When a free-standing (110) slab of monoclinic (P21/c) Hf0.5Zr0.5O2 with 8 cation layers (Hf/Zr alternating plane by plane, after adsorption of 3 NH3 per side per 38 Å² cell) is calculated with r2SCAN on r2SCAN+rVV10 geometries (remark: not checked against measurements), the surface energy (mean of both faces, relative to the crystal and free NH3 at 0 K) is 0.31 J/m2, the energy relative to the bulk monoclinic (P21/c) phase and free NH3 at 0 K is 93.3 meV per cation, the energy of the crystal that it was cut from relative to the bulk monoclinic (P21/c) phase is 0.3 meV per cation and the energy change from the bare film (per NH3 taken up, negative if favorable) is -1.004 eV.

We ran LDA on r2SCAN+rVV10 geometries on a (001) slab in vacuum with 6 cation layers cleaved from bulk θ-Al2O3 (space group C2/m) (indexed with a = 11.8 Å, b = 2.9 Å, c = 5.6 Å, slab cell relaxed in plane, per-area values normalized to the as-cut area, no adsorbates) (remark: not checked against measurements) and found that its surface energy (mean of both faces) is 2.13 J/m2.

We ran r2SCAN+rVV10 on rescaled PBEsol geometries on the (7 -1 1) facet of cubic platinum (Pt) in Fm-3m (vicinal to (100), no surface reconstruction) (remark: not checked against measurements) and found that its surface energy is 2.38 J/m2.

When a free-standing (111) film of 5 cation layers cut from cubic (fluorite, Fm-3m) CeO2 (with 3 × (O replaced by NH) on each face per 51 Å² cell) is calculated with r2SCAN+rVV10 (remark: not checked against measurements), the surface energy (mean of both faces, relative to the crystal and free NH3 and H2O at 0 K) is 2.33 J/m2, the energy relative to the bulk cubic (fluorite, Fm-3m) phase and free NH3 and H2O at 0 K is 741.6 meV per cation and the energy change from the bare film (per O replaced by NH, taking up NH3 and giving off H2O, negative if favorable) is 1.352 eV.

We ran r2SCAN on r2SCAN+rVV10 geometries on a freestanding (112)-oriented tetragonal HfO2 (P42/nmc) thin film with a thickness of 8 cation layers (indexed in a 3.6 × 3.6 × 5.2 Å basis, double-sided HCl adsorption, 3 per side per 36 Å² cell) (remark: not checked against measurements; it may have no barrier to the lower form; only metastable) and found that its surface energy (mean of both faces, relative to the crystal and free HCl at 0 K) is -0.27 J/m2 and its energy relative to the bulk monoclinic (P21/c) phase and free HCl at 0 K is 72.0 meV per cation.

When I41/amd TiO2 (anatase) as a freestanding (100) slab 8 cation layers thick (2×1 surface cell, 72 Å², top and bottom faces each with 2 substitutions of 2 Cl for one O) is calculated with PBEsol on r2SCAN+rVV10 geometries (remark: not checked against measurements), the surface energy (mean of both faces, relative to the crystal and free HCl and H2O at 0 K) is 0.24 J/m2, the energy change from the bare film (per O replaced by 2 Cl, taking up HCl and giving off H2O, negative if favorable) is -1.007 eV and the magnitude of the difference between its faces' vacuum levels is 0.00 eV.

When a (10-10)-oriented surface of hexagonal cobalt (Co) in P63/mmc (no reconstruction, short-d12 terrace termination) is calculated with LDA on rescaled PBEsol geometries (remark: not checked against measurements), the surface energy is 2.95 J/m2. Experimentally, Co (phase not stated) has a mean surface energy of 2.282 J/m² (high temperature, printed temperature unit doubtful).

We ran PBEsol on r2SCAN+rVV10 geometries on an unsupported (11-20) slab of corundum-type α-Ga2O3 (space group R-3c) containing 10 cation layers (indexing cell: 5.0 × 5.0 × 13.4 Å, adsorbates: none) (remark: not checked against measurements) and found that its surface energy (mean of both faces) is 1.46 J/m2, its energy relative to the bulk β (C2/m) phase is 201.0 meV per cation, its energy of the crystal that it was cut from relative to the bulk β (C2/m) phase is 24.7 meV per cation and its magnitude of the difference between its faces' vacuum levels is 0.00 eV.

We ran HSE06 on r2SCAN+rVV10 geometries on a free-standing (100) film of 3 cation layers cut from polar orthorhombic (Pca21) ZrO2 (polar axis c, bare) (remark: not checked against measurements; it may have no barrier to the lower form; only metastable) and found that its surface energy (mean of both faces) is 1.77 J/m2, its energy relative to the bulk monoclinic (P21/c) phase is 1009.4 meV per cation and its magnitude of the difference between its faces' vacuum levels is 0.27 eV.

When a (411)-oriented surface of cubic tungsten (W) in Im-3m (vicinal to (211), no surface reconstruction) is calculated with LDA on rescaled PBEsol geometries (remark: not checked against measurements), the surface energy is 4.17 J/m2. Measurements on W (Im-3m) find a mean surface energy of 2.9 J/m² (crystal-vapour).

When a free-standing (110) film of 2 cation layers cut from α-PbO2-type (Pbcn) GeO2 (indexed on a 4.3 × 5.3 × 4.8 Å cell, bare) is calculated with one-shot HSE06 on r2SCAN+rVV10 orbitals and geometries (remark: not checked against measurements), the surface energy (mean of both faces) is 1.16 J/m2, the energy relative to the bulk rutile (P42/mnm) phase is 704.4 meV per cation and the energy of the crystal that it was cut from relative to the bulk rutile (P42/mnm) phase is 115 meV per cation.

When a free-standing (100) AlN slab (bct, P42/mnm) comprising 6 cation layers (orientation referred to a 5.3 Å × 5.3 Å × 3.1 Å cell, 2×1 periodic cell, after adsorption of 2 H2O per 33 Å² on each face) is calculated with r2SCAN on r2SCAN+rVV10 geometries (remark: the same calculation in r2SCAN+rVV10 missed its lab check), the surface energy (mean of both faces, relative to the crystal and free H2O at 0 K) is -1.00 J/m2 and the energy change from the bare film (per H2O taken up, negative if favorable) is -2.817 eV.

We ran LDA on rescaled PBEsol geometries on the (7 11 9) facet of cubic titanium nitride (TiN) in Fm-3m (unreconstructed, vicinal to Ti-terminated (111), second-lowest-energy step-edge termination (PBEsol, midway chemical potentials), least-coordinated atom Ti with 2 neighbours, stoichiometric) (remark: not checked against measurements) and found that its surface energy (chemical potentials midway between the pure elements' limits) is 4.35 J/m2.

When a (320)-oriented surface of cubic iridium (Ir) in Fm-3m (vicinal to (110), no surface reconstruction) is calculated with RPBE on rescaled PBEsol geometries (remark: not checked against measurements), the surface energy is 2.72 J/m2.